When As2MgTe4 (#166) is calculated with r2SCAN+rVV10, the effective mass of holes in the a–b plane is 0.62 mₑ and the effective mass of holes in the c direction is 2.6 mₑ.

When VO(AsO4) (Cc) is calculated with DFT-r2SCAN, the hole effective mass m_h* at 6° from [100] is 2.6 mₑ, the effective mass of holes in the b direction is 3.9 mₑ and the m* of holes at 6° from the normal to (001) is 4.1 mₑ.

We ran DFT-r2SCAN on Cu3V2O8 (P21/c) and found that its effective mass of holes in the b direction is 1.8 mₑ, its hole effective mass m_h* at 30° from [100] is 2.0 mₑ and its m* of holes at 30° from the normal to (001) is 10 mₑ.

We ran DFT-r2SCAN on BiScWO6 (P-31c) and found that its effective mass of holes in the a–b plane is 0.54 mₑ and its effective mass of holes in the c direction is 0.61 mₑ.

We ran r2SCAN+rVV10 on AgBaGdS2Se (#63) and found that its m_h* along a is 0.59 mₑ, its effective mass of holes in the c direction is 0.84 mₑ and its effective mass of holes in the b direction is 2.2 mₑ.

When zinc molybdate (ZnMoO4) (#15) is calculated with r2SCAN+rVV10, the effective hole mass along a direction tilted 20° from the normal to the b–c plane is 1.1 mₑ, the m_h at 20° to [001] is 1.6 mₑ and the effective mass of holes in the b direction is 6.9 mₑ.

We ran r2SCAN+rVV10 on Cd4MnSeS4 (I-4) and found that its effective mass of holes in the a–b plane is 2.0 mₑ and its effective mass of holes in the c direction is 1.2 mₑ.

We ran r2SCAN+rVV10 on C34H30O8 (#2) and found that its m_h* along a is 1.4 mₑ.